Formula; Case; Theory; Smallest bonded Co–Co distance [Å]; Longest Co-Co bond distance [Å]; Co–N(ads) bond length [Å]
clean Co(0001) surface; "surface Co atom (bonded to 9 Co, and to N of the adsorbate; 0.2 Å above the adsorbate-free surface's top heavy atom; one of 2 alike) beside intact adsorbed benzotriazole, areal coverage of 1.19 per square nanometer"; r²SCAN+rVV10; 2.43; 2.53; 2.08